| Formula | System | Functional | Remark | Energy relative to the polar orthorhombic Pca2_1 film [meV per formula unit] |
|---|---|---|---|---|
| Hf0.5Zr0.5O2 in the tetragonal P42/nmc structure with Sr replacing 3.12% of the cations, charge-balanced by vacancies on 1.56% of the O sites | clamped to the polar phase's (111) plane at -3% biaxial strain, in its own lowest orientation, one quasi-random Zr16Hf15SrO63 cell | r2SCAN | the same calculation in r2SCAN+rVV10 missed its lab check; the tetragonal cell is distorted, and is tetragonal only on average | -14.7 |
| antipolar orthorhombic (Pbca) Hf0.5Zr0.5O2 with Ca on 6.25% of the cation sites and compensating vacancies on 3.12% of the O sites | clamped to the polar phase's (001) plane at -2% biaxial strain, in its own lowest orientation, one quasi-random Hf15Zr15Ca2O62 cell | HSE06 on r²SCAN+rVV10 geometries | not checked against measurements | -46.9 |